Calculated properties

| compound | symmetry | system | theory | remark | result | measured |
|---|---|---|---|---|---|---|
| ZnAlPO | Pca21 | - | GGA-PBEsol | - | formation energy per atom -1.1 eV per atom | - |
| MgBa₂SeO₆ | Fm3̄m, #225 | - | GAM | without LO-TO splitting | maximum zone-center phonon frequency (no LO-TO splitting) 628 cm^-1 | - |
| ordered Mg₀.₅Cd₀.₂₅Hg₀.₂₅Se | Pm, #6 | +1% (100) biaxial strain | GGA-PBEsol | - | E_strain 0.995 meV atom⁻¹; avg. in-plane stress (+ = tension) 0.565 GPa | - |
| CsIF6 | R-3m | - | r²SCAN | without LO-TO splitting | maximum zone-center phonon frequency (no LO-TO splitting) 569 cm^-1 | - |
| Mg₅CaSb₄ | P3̄m1, #164 | - | mBEEF | - | direction-averaged hole mass mh (harmonic mean) 0.246 m_0 | - |
| InAuMg | F4̄3m, #216 | fixed MgPtIn cell | LAK | - | DOS near EF (about ±0.2 eV) 0.369 states/eV per atom; ⟨vF⟩ 11.40 10⁵ m/s | - |
| tetragonal BaO2 | I4/mmm | - | r²SCAN | doubtful: two programs disagree under PBEsol | c 6.858 Å | a = 3.815, c = 6.851 Å (tetragonal CaC2 type, 298 K) |
| AlTa | P6₃/mmc, #194 | - | MS2 | - | volume 17 Å3/atom | - |
| V₂ZrC₂ | Immm, #71 | fixed ZrTa₂C₂ cell | GGA-PBEsol | - | calculated energy gap 0.0 eV | - |
| Au₂AsPO₈ | C2, #5 | - | r²SCAN | doubtful: two programs disagree under PBEsol | lattice parameter a 7.864 Å; unit cell dimension b 5.788 Å; mean NN distance 1.682 Å | - |
| SrRuO3 | I4/mcm | +2% uniaxial strain along [001] | r²SCAN | without LO-TO splitting | maximum zone-center phonon frequency (no LO-TO splitting) 671 cm^-1 | - |
| AlTi₂ | Cmcm, #63 | - | HSE | - | DOS near EF (about ±0.2 eV) 0.584 states/eV per atom | - |